Computed values

| crystal | space group | functional | formation energy per atom [eV per atom] |
|---|---|---|---|
| L12 TaRh3 | - | r²SCAN | -0.65 |
| matlockite-type strontium fluorochloride | - | r²SCAN | -3.61 |
| Th3PaO8 | R-3m | r²SCAN | -4.10 |
| KTlCl4 | I-4 | r2SCAN+rVV10 | -1.36 |